With PBEsol, we obtain for Hf2Ti2CN3 in Cm (remark: doubtful: it includes the strain energy of another functional's geometry) a formation energy of -1.66 eV/atom.

With PBEsol, we obtain for Nb1 Si4 V2 Zr1 in Pmm2, No. 25 a formation energy of -0.41 eV/atom.

Calculations on Pb2ZrSnO6 in Cm with LDA (remark: doubtful: it includes the strain energy of another functional's geometry) yield a formation energy of -2.14 eV/atom.

Calculations on ordered Ta0.5Nb0.5 in P21/m, No. 11 with PET-OMat-S (machine-learned potential) yield a formation energy of 0.00 eV/atom.

Calculations on N3 W2 Zr1 in I4/mmm, No. 139 with r2SCAN yield a formation energy of -0.48 eV/atom.

Calculations on Hf2 O8 Si1 Sn1 in Imm2, No. 44 with r2SCAN yield a formation energy of -3.05 eV/atom.

Calculations on In1 N4 Sc2 Y1 in P4mm, No. 99 with PBEsol (remark: doubtful: it includes the strain energy of another functional's geometry) yield a formation energy of -1.40 eV/atom.

Calculations on Ag2Cu3NiSn2 in Pm with PBEsol yield a formation energy of 0.00 eV/atom.

Calculations on ordered Mg0.25Zn0.75Te in Cm, No. 8 with SevenNet-l3i5+D3(BJ) (machine-learned potential) yield a formation energy of -0.49 eV/atom.

Calculations on ordered Hf0.5Zr0.5N in P4/mmm, No. 123 with r2SCAN (remark: doubtful: it includes the strain energy of another functional's geometry) yield a formation energy of -1.99 eV/atom.

With PBE, we obtain for Li1 Na1 O2 V1 in Pm, No. 6 a formation energy of -1.71 eV/atom.

With r2SCAN+rVV10, we obtain for SiC in Imm2 (remark: doubtful: it includes the strain energy of another functional's geometry) a formation energy of 0.47 eV/atom. Experiment gives SiC (cubic, beta, F-43m) a formation enthalpy of -65.3 kJ/mol (298.15 K).